First-principles data

r2SCAN+rVV10 gives the reaction [C4H9S]* + HfCp(NMe2)3 → NMe2* + [C4H9S]Hf(C5H5)(NMe2)2* (HfCp(NMe2)3 = (cyclopentadienyl)tris(dimethylamido)hafnium) at a full inhibitor layer of diethyl sulfide (bound by Et2S → C4H9S* + ½ H2; 2.7 per nm²), less one molecule per cell, on bare Cu(111) slab (1.48 nm² surface unit cell) (remark: an unconfirmed saddle) a Bader charge on the reacting Cu atom in the transition state of 0.22 e, a Bader charge on the reacting S atom in the transition state of -0.25 e, a Bader charge on the reacting Hf atom in the transition state of 2.29 e and a Bader charge on the reacting N atom in the transition state of -1.11 e. ωB97M-V without VV10//ωB97X-D3(BJ) gives gaseous GaF3(PMe3) (name: trifluoro(trimethylphosphine)gallium) a dipole moment of 8.78 D. RPBE predicts that Si substituting for W at the (211) twin boundary in C11b WSi2 (one antisite atom per 0.85 nm²) (remark: not checked against measurements) has a Rice-Wang strengthening energy per antisite atom (positive = strengthening, negative = embrittling), antisite atom at its most stable site on either fracture surface of -2.13 eV. LAK gives N_O in a stack of (001)-oriented m-HfO2 between (001)-oriented Ti3AlC electrodes (distance to the outermost electrode plane 8.7 Å, interface 1, in HfO2 (monoclinic), coordination 3 Hf, sheet density 7.5×10¹³ cm⁻²) (remark: one site in one model) a charge state of the defect when the electrode sets the Fermi level of -1 e, a Bader electron transfer from the defect to the electrode of -0.17 and a QTAIM atomic charge of N of -1.73 e.